DFT results

* trigonal Nb2Pt3S8Se2 (P-3m1, No. 164), bismuth on the selenium site, on 1 of 6 sublattice sites: HISS density of states within about 0.4 eV of the Fermi energy 0.273 states/eV per atom